{"compound": "Ag1 Al6 Cu1", "space_group": "Fm-3m, #225", "method": "DFT-HSE06", "volume [Å³/atom]": 16.0}
{"compound": "Al1 Au2 In1 Se4", "space_group": "I-4, #82", "method": "DFT-PBEsol", "volume [Å³/atom]": 25.4}
{"compound": "At2 Cl2 Cs2 Pb1", "space_group": "I4/mmm, #139", "method": "BEEF-vdW", "remark": "without LO-TO splitting", "top optical phonon [cm-1]": 99}
{"compound": "ordered MoS1.25Se0.75", "space_group": "P3m1, #156", "method": "HSE06+D3(BJ)", "calculated band gap [eV]": 0.89}
{"compound": "Ge2 La1 Zn2", "space_group": "P-3m1, #164", "method": "DFT-r2SCAN", "density [g/cm³]": 6.277, "mean distance to the nearest neighbour [Å]": 2.649, "lattice constant a [Å]": 4.249, "lattice constant c [Å]": 7.021, "mean distance from the Zn site to its 4 nearest neighbours [Å]": 2.547}
{"compound": "Gd1 La2 Pb9", "space_group": "P-3m1, #164", "method": "HISS", "volume [Å³/atom]": 29.6}
{"compound": "C2 Si1 V1 W2", "space_group": "Amm2, #38", "method": "MACE-MPA-0 (machine-learned potential)", "bulk modulus [GPa]": 247}
{"compound": "LaCoZn", "space_group": "P-6m2", "system": "on the lattice of LaIrZn", "method": "DFT-HSE06", "calculated band gap [eV]": 0.00}
{"compound": "Cu1 In3 Ni2", "space_group": "P-3m1, #164", "method": "DFT-r2SCAN", "density [g/cm³]": 9.364, "mean distance to the nearest neighbour [Å]": 2.707, "lattice constant a [Å]": 4.446, "lattice constant c [Å]": 5.443, "mean distance from the In site to its first shell of neighbours [Å]": 2.866}
{"compound": "Cs2TlVSe4", "space_group": "I-42m", "system": "-2.25% uniaxial strain along [110]", "method": "DFT-PBEsol", "calculated smallest direct gap [eV]": 1.609}
{"compound": "Ni3In2Bi", "space_group": "P-6m2", "method": "optB88-vdW", "energy of formation [eV/atom]": -0.01}
{"compound": "Hg1 Pb1 S4 Sn1 Zn1", "space_group": "Pmm2, #25", "method": "DFT-PBEsol", "energy of formation [eV/atom]": -0.36}
{"compound": "PtB", "space_group": "P4/nmm", "method": "DFT-PBEsol", "calculated band gap [eV]": 0.00}
{"compound": "Ag1 Ba2 Cu2", "space_group": "R-3m, #166", "method": "DFT-PBEsol", "remark": "doubtful", "density of states within about 0.2 eV of the Fermi level [states/eV per atom]": 0.704}
{"compound": "Hg3 S1 Se2", "space_group": "Cc, #9", "method": "DFT-r2SCAN", "lattice constant a [Å]": 7.465, "lattice constant b [Å]": 12.94, "lattice constant c [Å]": 7.462, "density [g/cm³]": 7.736, "mean distance to the nearest neighbour [Å]": 2.604, "β of the conventional cell [°]": 109.4}
{"compound": "Br4 I2 Rb2 Te1", "space_group": "I4/m, #87", "method": "SOGGA11", "volume [Å³/atom]": 52.2}